Simulation summary

Li4TaBiNb2O12 [R3] / r2SCAN+D3(BJ) (remark: doubtful) / hole mass (harmonic mean over directions): 2.398 m_e